r2SCAN meta-GGA run on AgLiNa2Se2 [Ibam, No. 72] finished: calculated E_g = 1.47 eV
r2SCAN meta-GGA run on Ge5La3 [Cmcm, No. 63] finished: formation energy per atom = -0.81 eV atom⁻¹
r2SCAN shifted to the HSE06 gap run on BaOSZn [Cmcm, No. 63] finished: long-wavelength index of refraction = 2.14, optical permittivity ε_opt = 4.57, RI at 589 nm = 2.21, birefringence Δn at long wavelengths = 0.150, birefringence (λ = 589 nm) = 0.176, Abbe number (ν_d) = 23
r2SCAN meta-GGA run on AlNa3P2 [Ibam, No. 72] finished: bulk modulus B = 30 GPa
r2SCAN meta-GGA run on Pd5In3 [Cmmm] finished: formation energy per atom = -0.57 eV atom⁻¹
r2SCAN+rVV10 run on NdSm3S6 [P21/m] finished: formation energy per atom = -2.40 eV atom⁻¹
HSE06 hybrid DFT run on Cs3Sc2Se6Y [C2/m, No. 12] finished: calculated minimum direct energy gap = 2.87 eV, calculated E_g (with SOC) = 2.17 eV, calculated spin-orbit-corrected direct band-gap energy = 2.83 eV
r2SCAN meta-GGA run on Ba4YNb3O12 [Im-3m] finished: magnetization M = 0.09 μ_B/atom
r2SCAN meta-GGA run on CsMoO6P [Fddd, No. 70] finished: electron band mass = 7.20 m_0
r2SCAN+U run on Ni2O12S3 [C2/c, No. 15] finished: mean Ni Bader volume = 8.7 Å^3, mean S Bader volume = 3.4 Å^3, mean O Bader volume = 14.3 Å^3
r2SCAN meta-GGA run on Hf4Mn [I4/m, No. 87] finished: Mn quadrupolar coupling constant C_Q (absolute value) = 6.14 MHz, Mn NQR frequency ν_NQR (highest line) = 1.84 MHz
r2SCAN meta-GGA run on AlBaO6Os [P312, No. 149] finished: Al quadrupolar coupling constant C_Q (absolute value) = 0.951 MHz, Al NQR frequency ν_NQR (highest line) = 0.284 MHz, principal component of the electric field gradient at the oxygen site = 6.90 ×10²¹ V/m², O-site field-gradient asymmetry parameter = 0.80, O quadrupolar coupling constant C_Q (absolute value) = 4.27 MHz, O NQR frequency ν_NQR (highest line) = 1.17 MHz
r2SCAN meta-GGA run on HfNi4Rh [F-43m, No. 216] finished: magnetization = 0.29 T, spin polarization at the Fermi level = -51 %
r2SCAN meta-GGA run on Ag2Mg3F8 [C2/m] finished: volume = 13.4 Å³ per atom
r2SCAN meta-GGA run on BBe2BrO3 [R-3c, No. 167] finished: principal component of the electric field gradient at the beryllium site = 0.48 ×10²¹ V/m², Be-site field-gradient asymmetry parameter = 0.00, Be quadrupolar coupling constant C_Q (absolute value) = 0.613 MHz, Be NQR frequency ν_NQR (highest line) = 0.306 MHz, principal component of the electric field gradient at the boron site = 2.59 ×10²¹ V/m², B-site field-gradient asymmetry parameter = 0.00
r2SCAN meta-GGA run on CFeTi [P-62m, No. 189] finished: DOS at the Fermi level = 0.44 per eV per atom
r2SCAN+rVV10 run on Mo2TeSe3 [Pm] finished: λ at the reflectance dip = 700 nm, R_min at the reflectivity dip = 35 %
r2SCAN+rVV10 run on Cs2I4RbTl [P2/m, No. 10] finished: formation energy per atom = -1.48 eV atom⁻¹
r2SCAN+rVV10 shifted to the HSE06 gap run on CeCl2Cs2I4 [C2/m, No. 12] finished: long-wavelength index of refraction = 2.01, optical permittivity ε_opt = 4.03, RI at 589 nm = 2.36, birefringence Δn at long wavelengths = 0.180, birefringence (λ = 589 nm) = 0.554, direct-transition absorption onset at α = 1 × 10⁴ cm⁻¹ = 2.15 eV
r2SCAN meta-GGA run on Ni9TaY2 [P4/mmm, No. 123] finished: calculated E_g = 0.00 eV
r2SCAN meta-GGA run on Au4SnSr [C2/m, No. 12] finished: Au–Au nearest-neighbor distance = 2.76 Å, first-neighbor distance r(Au–Sn) = 2.76 Å, first-neighbor distance r(Sr–Au) = 3.30 Å
r2SCAN meta-GGA run on Pd9SbSi2 [P4/mmm, No. 123] finished: number of electrons in occupied 4d states per Pd atom = 9.3, occupied Pd 4d band centre relative to E_F = -3.33 eV, number of electrons in occupied 3p states per Si atom = 2.5, occupied Si 3p band centre relative to E_F = -4.89 eV, number of electrons in occupied 5s states per Sb atom = 1.6, occupied Sb 5s band centre relative to E_F = -10.18 eV
r2SCAN meta-GGA run on CoIrPt6 [I4/mmm, No. 139] finished: highest spin moment in any atom-centred sphere = 2.35 μB
r2SCAN meta-GGA run on BiAlO3 [P4mm] finished: linear pressure coefficient of E_g = 5.1 meV/GPa, calculated hydrostatic deformation potential of the gap (dE_g/dlnV) = -0.50 eV, calculated a_V (lowest direct gap) = 0.70 eV, bulk modulus B = 98.4 GPa